| Crystal | Symmetry | System | Method | Remark | Result |
|---|---|---|---|---|---|
| HfZr7 (110) | Immm | - | r²SCAN | - | surface energy per unit area 1.89 J/m^2 |
| AgSbS | Pnma | - | r2SCAN+rVV10 | - | bulk modulus B 50 GPa |
| V2Mn3Al | Cmmm | - | r2SCAN+DMFT at 600 K with a fixed double counting | with mostly assumed scattering | κe(600 K) from paramagnetic DMFT 10.4 W/(m K) |
| NiAl2 | Fm-3m | spin-orbit: if heavy | phonons alone in r2SCAN, at 300 K | - | resistivity due to electron-phonon scattering at 300 K 5.42 uOhm cm; electron λ_mfp (300 K, r2SCAN, any SOC correction applied) 14.2 nm |